Q: What does r2SCAN with a full core hole give for an O atom (neighbours Ga at 1.89 Å (which has 4 O), Ga at 1.90 Å (4 O), Zn at 2.07 Å (4 O)) in amorphous Ga-Zn-O with Ga:Zn = 1:2 (non-defective cell, melt-quench realization 7, spectrum broadened by 1 eV, photon energies calibrated using the experimental ZnO peak) (remark: not checked against measurements; a learned potential made the glass)?
A: The peak cross-section of the O K-edge absorption (1st of 3 peaks) is 1.15 Mb, the peak cross-section of the O K-edge absorption (2nd of 3 peaks) is 1.02 Mb and the peak cross-section of the O K-edge absorption (3rd of 3 peaks) is 0.44 Mb.

Q: What does r2SCAN with a full core hole give for an O atom (neighbours Ga at 1.83 Å (which has 4 O), Zn at 1.88 Å (4 O), Zn at 1.90 Å (5 O)) in low-density non-crystalline InGaZnO₄ (mass density 5.53 g/cm³) (non-defective cell, melt-quench realization 4, spectrum broadened by 1 eV, photon energies calibrated using the experimental ZnO peak) (remark: not checked against measurements; a learned potential made the glass)?
A: The peak cross-section of the O K-edge absorption (1st of 3 peaks) is 1.14 Mb, the peak cross-section of the O K-edge absorption (2nd of 3 peaks) is 0.55 Mb and the peak cross-section of the O K-edge absorption (3rd of 3 peaks) is 0.47 Mb.

Task: estimate the LAK with a full core hole on r2SCAN geometries result for an O atom (neighbours Zn at 1.84 Å (which has 4 O), Zn at 1.92 Å (4 O), Zn at 1.92 Å (4 O)) in amorphous Ga-Zn-O with Ga:Zn = 1:5 (non-defective cell, melt-quench realization 4, spectrum broadened by 1 eV, photon energies calibrated using the experimental ZnO peak) (remark: not checked against measurements; a learned potential made the glass).
Answer: peak cross-section of the O K-edge absorption (1st of 4 peaks) 0.75 Mb, peak cross-section of the O K-edge absorption (2nd of 4 peaks) 0.88 Mb, peak cross-section of the O K-edge absorption (3rd of 4 peaks) 0.49 Mb and peak cross-section of the O K-edge absorption (4th of 4 peaks) 0.42 Mb

Task: estimate the r2SCAN with a full core hole result for an O atom (neighbours Ga at 1.83 Å (which has 4 O), Zn at 1.93 Å (4 O), Ga at 2.04 Å (5 O)) in amorphous Ga-Zn oxide (Ga:Zn = 1:1) (defect-free, quenched sample 7, 1 eV broadening, energy scale calibrated to ZnO's measured peak) (remark: not checked against measurements; a learned potential made the glass).
Answer: peak cross-section of the O K-edge absorption (1st of 2 peaks) 1.14 Mb and peak cross-section of the O K-edge absorption (2nd of 2 peaks) 0.63 Mb

Task: estimate the r2SCAN with half a core hole result for an O atom (neighbours Ga at 1.85 Å (which has 4 O), Zn at 1.99 Å (4 O), Zn at 2.05 Å (4 O), Zn at 2.06 Å (4 O)) in amorphous In-Ga-Zn oxide (In:Ga:Zn = 2:1:3) (defect-free, quenched sample 3, 1 eV broadening, energy scale calibrated to ZnO's measured peak) (remark: not checked against measurements; a learned potential made the glass).
Answer: peak cross-section of the O K-edge absorption (1st of 3 peaks) 1.37 Mb, peak cross-section of the O K-edge absorption (2nd of 3 peaks) 1.48 Mb and peak cross-section of the O K-edge absorption (3rd of 3 peaks) 0.38 Mb

Task: estimate the r2SCAN with half a core hole result for an O atom (of a hydroxyl; neighbours Zn at 2.03 Å (which has 5 O), Zn at 2.05 Å (4 O), In at 2.26 Å (6 O); H at 0.969 Å; 0.97 Å from the defect) at interstitial H (charge +1; as a hydroxyl; nearest metals Zn at 2.4 Å, Zn at 2.4 Å, Zn at 2.5 Å, Zn at 2.6 Å and In at 2.8 Å) in amorphous In-Zn oxide (In:Zn = 1:2) (1 eV broadening, energy scale calibrated to ZnO's measured peak) (remark: not checked against measurements; a learned potential made the glass).
Answer: peak cross-section of the O K-edge absorption (1st of 2 peaks) 0.90 Mb and peak cross-section of the O K-edge absorption (2nd of 2 peaks) 1.30 Mb

Task: estimate the r2SCAN with half a core hole result for an O atom (neighbours Zn at 1.87 Å (which has 4 O), Ga at 1.90 Å (3 O), In at 2.04 Å (5 O); 3.27 Å from the defect) at an O vacancy (charge 0; the missing O was bonded to 2 Ga and 1 Zn; nearest metals Zn at 1.6 Å, Ga at 1.7 Å, Ga at 2.3 Å, Ga at 2.8 Å and Zn at 3.7 Å) in amorphous phase of In-Ga-Zn-O with 1:2:1 cation stoichiometry (1 eV broadening, energies calibrated against the measured ZnO peak) (remark: not checked against measurements; a learned potential made the glass).
Answer: peak cross-section of the O K-edge absorption (1st of 3 peaks) 0.88 Mb, peak cross-section of the O K-edge absorption (2nd of 3 peaks) 0.95 Mb and peak cross-section of the O K-edge absorption (3rd of 3 peaks) 0.50 Mb

Task: estimate the r2SCAN with half a core hole result for an O atom (of a hydroxyl; neighbours In at 2.13 Å (which has 5 O), In at 2.14 Å (6 O); H at 0.977 Å; 0.98 Å from the defect) at interstitial H (charge +1; as a hydroxyl; nearest metals In at 2.6 Å, In at 2.8 Å, In at 2.8 Å, Ga at 3.3 Å and In at 3.6 Å) in amorphous In-Ga-O with In:Ga = 2:1 (1 eV broadening, energies calibrated against the measured ZnO peak) (remark: not checked against measurements; a learned potential made the glass).
Answer: peak cross-section of the O K-edge absorption (1st of 3 peaks) 0.74 Mb, peak cross-section of the O K-edge absorption (2nd of 3 peaks) 1.09 Mb and peak cross-section of the O K-edge absorption (3rd of 3 peaks) 0.55 Mb